DFT results

compound & symmetry & case & theory & remark & surface energy [J/m²] \\
\hline
orthorhombic MnAs (manganese arsenide) & Pnma & (001) facet, 8.9 Å thick layer & rev-vdW-DF2 & doubtful: it includes the strain energy of another functional's geometry & 1.63 \\